{"compound": "SnSi5Ge6", "space_group": "Pm", "system": "aluminum on the silicon site (AlSi) (site 4 of 5), 1 out of 10", "method": "r2SCAN", "lattice constant a [Å]": 6.937, "lattice constant b [Å]": 3.981, "lattice constant c [Å]": 9.816, "mean distance from the doped site to its 4 nearest neighbours [Å]": 2.451, "change in volume per atom [%]": 0.818}
{"compound": "Hf3TiO8", "space_group": "Fmm2", "system": "Ta substituting for Hf (8-fold site), 1 in 6", "method": "PBE", "lattice constant a [Å]": 7.283, "lattice constant b [Å]": 6.972, "lattice constant c [Å]": 10.42, "mean distance from the doped site to its 8 nearest neighbours [Å]": 2.136, "change in volume per atom [%]": -1.049}
{"compound": "kesterite-type CZTS", "system": "biaxially strained by -1.6% in the (001) plane", "method": "PBEsol", "lattice constant a [Å]": 5.296, "lattice constant c [Å]": 10.98, "experiment": "unstrained Cu2ZnSnS4 (I-4): a = 5.419, c = 10.854 Å (powder, stoichiometric, cooled at 1 K/h)"}
{"compound": "Sc2Te3 (scandium(III) telluride)", "space_group": "R-3m", "method": "PBE+D3(BJ)", "lattice constant a [Å]": 4.062, "lattice constant c [Å]": 29.85, "density [g/cm³]": 5.521, "mean distance to the nearest neighbour [Å]": 2.859, "mean spacing of the layers [Å]": 9.949, "experiment": "Sc2Te3 (phase not stated): density = 5.29 g/cm³"}